Compound, Symmetry, Case, Method, DOS within ~0.4 eV of EF [states/eV per atom]
FeN, I-4m2, under +2.4% of biaxial strain in the (001) plane, DFT-LDA, 0.664
Si3C, P-4m2, "Al substituting for Si (next to 4 Si), 4.17% Al", WC, 0.197
C1 N1 Ta1 Ti1, "P4/mmm, tetragonal", "Sb substituting for Ti, sublattice concentration 1/8", GGA-PBE, 0.331
Hf1 S8 Ta1 Zr2, -, "Lu substituting for Zr (site 1 of 2) in a sheet, sublattice concentration 1/4", GGA-PBE, 0.193
Lu2AgTl, Fm-3m, -, r2SCAN+D4, 0.565
Ag1 Bi2 Ir1 Lu2, "R3m, rhombohedral", "neutral Lu on the Ir site, supercell of 24 atoms", rev-vdW-DF2, 0.392
rock-salt InN, Fm-3m, -, WC, 0.211
Pd1 Se1 Te1, "P3m1, trigonal", -, DFT-LDA, 0.408